Q: What does PBEsol+DMFT at 600 K, paramagnetic give for La2MgCoO6 (R-3) (double counting: following, kelvin: 600)?
A: The largest long-time local moment (z component, paramagnetic DMFT) is 1.0 Bohr magnetons and the maximum instantaneous local moment along a single axis (DMFT) is 1.54 Bohr magnetons.

Task: estimate the PBEsol+DMFT at 600 K with a fixed double counting, paramagnetic result for K6TiTe4 (P63mc, no. 186) (double counting: fixed, kelvin: 600).
Answer: largest long-time local moment (z component, paramagnetic DMFT) 2.0 Bohr magnetons and maximum instantaneous local moment along a single axis (DMFT) 2.17 Bohr magnetons

Task: estimate the PBEsol+DMFT at 600 K with a fixed double counting, paramagnetic result for CsFeSnS3 (Fmm2, no. 42) (double counting: fixed, kelvin: 600).
Answer: largest long-time local moment (z component, paramagnetic DMFT) 2.6 Bohr magnetons and maximum instantaneous local moment along a single axis (DMFT) 2.91 Bohr magnetons

Task: estimate the PBEsol+DMFT at 600 K, paramagnetic result for K2Mn3F12 (R-3m, no. 166) (double counting: following, kelvin: 600).
Answer: largest long-time local moment (z component, paramagnetic DMFT) 4.9 Bohr magnetons and maximum instantaneous local moment along a single axis (DMFT) 4.87 Bohr magnetons

Q: What does PBEsol+DMFT at 600 K, paramagnetic give for Li2Mn3F12 (P312, no. 149) (double counting: following, kelvin: 600)?
A: The largest long-time local moment (z component, paramagnetic DMFT) is 4.9 Bohr magnetons and the maximum instantaneous local moment along a single axis (DMFT) is 4.88 Bohr magnetons.

Task: estimate the PBEsol+DMFT at 600 K with a fixed double counting, paramagnetic result for Ba3Co2O6 (I4/mmm, no. 139) (double counting: fixed, kelvin: 600).
Answer: largest long-time local moment (z component, paramagnetic DMFT) 2.3 Bohr magnetons and maximum instantaneous local moment along a single axis (DMFT) 2.53 Bohr magnetons

Q: What does PBEsol+DMFT at 600 K, paramagnetic give for Cs2PbCrCl6 (C2/c, no. 15)?
A: The largest long-time local moment (z component, paramagnetic DMFT) is 3.9 Bohr magnetons.

Q: What does PBEsol+DMFT at 600 K with U = 5.2 eV and no U on the anions, paramagnetic give for AlCrCl6 (R3, no. 146) (u: 5.2, double counting: following, kelvin: 600)?
A: The largest long-time local moment (z component, paramagnetic DMFT) is 3.0 Bohr magnetons and the maximum instantaneous local moment along a single axis (DMFT) is 3.21 Bohr magnetons.